{"compound": "La5P4As", "space_group": "Immm, no. 71", "method": "MS-B86bl", "density of states N(E) averaged over approximately EF ± 0.2 eV [states/eV per atom]": 0.050}
{"compound": "Mg4La2PtCd", "space_group": "Amm2, no. 38", "method": "N12", "density of states N(E) averaged over approximately EF ± 0.2 eV [states/eV per atom]": 0.660}
{"compound": "PdPt3In4", "space_group": "Im-3m, no. 229", "system": "+1.5% uniaxial strain along [110]", "method": "BLYP", "density of states N(E) averaged over approximately EF ± 0.2 eV [states/eV per atom]": 0.372}
{"compound": "Rh8Cu", "space_group": "I4/mmm, no. 139", "method": "r2SCAN meta-GGA", "density of states N(E) averaged over approximately EF ± 0.2 eV [states/eV per atom]": 1.599}
{"compound": "TiRu4In", "space_group": "F-43m", "method": "HSE06 hybrid DFT", "density of states N(E) averaged over approximately EF ± 0.2 eV [states/eV per atom]": 0.656}
{"compound": "RuB", "space_group": "P-6m2", "system": "at 1.5 GPa", "method": "HSE06 hybrid DFT", "density of states N(E) averaged over approximately EF ± 0.2 eV [states/eV per atom]": 0.187, "Fermi velocity averaged over the Fermi surface [10⁵ m/s]": 9.553}
{"compound": "Ta2GaSe2", "space_group": "R-3m, no. 166", "method": "LDA (VWN)", "density of states N(E) averaged over approximately EF ± 0.2 eV [states/eV per atom]": 0.440}
{"compound": "cubic Laves phase NbCo2", "method": "DFT-LDA", "density of states N(E) averaged over approximately EF ± 0.2 eV [states/eV per atom]": 1.532}
{"compound": "AgSn2Se3", "space_group": "Immm, no. 71", "system": "+2% biaxial strain in the (001) plane", "method": "GGA-PBEsol", "density of states N(E) averaged over approximately EF ± 0.2 eV [states/eV per atom]": 0.360, "energy difference ΔE with respect to the unstrained lattice [meV atom⁻¹]": 5.498, "direction-averaged in-plane stress σip (positive for tension) [GPa]": 1.907}
{"compound": "BaEr2CuO5 (Er211)", "space_group": "Immm, no. 71", "method": "GGA-PBEsol", "remark": "doubtful", "density of states N(E) averaged over approximately EF ± 0.2 eV [states/eV per atom]": 0.451, "spin polarization ratio near the Fermi energy [%]": -74.62}
{"compound": "Ti4CoCu3", "space_group": "I4mm, no. 107", "system": "+1.6% biaxial strain in the (001) plane", "method": "GGA-PBEsol", "density of states N(E) averaged over approximately EF ± 0.2 eV [states/eV per atom]": 0.913, "energy difference ΔE with respect to the unstrained lattice [meV atom⁻¹]": 3.493, "direction-averaged in-plane stress σip (positive for tension) [GPa]": 2.515}
{"compound": "ScAuPd4", "space_group": "F-43m, no. 216", "system": "on the lattice of ErAuPd4", "method": "HSE06 hybrid DFT", "density of states N(E) averaged over approximately EF ± 0.2 eV [states/eV per atom]": 0.461}